Computed values

cubic RuAl (Pm$\bar{3}$m), free-standing 1.12 nm thick (111) film, thickness 13 atomic layers, two Al-terminated surfaces, plus an ordered top-side Cl adlayer, areal density 6.5 at./nm² by PBEsol on rescaled r2SCAN geometries (remark: not checked against measurements) -> E$_{ads}$ per Cl atom (vs. ½ Cl$_2$, negative = exothermic, ZPE excluded) -2.49 eV
cubic Al$_3$Sc (Pm$\bar{3}$m), free-standing 1.18 nm thick (111) film, thickness: 5 atomic layers, adsorbate: Cl (ordered, top side only), coverage: 3.5 atoms/nm² by r²SCAN (remark: not checked against measurements) -> E$_{ads}$ per Cl atom (vs. ½ Cl$_2$, negative = exothermic, ZPE excluded) -2.57 eV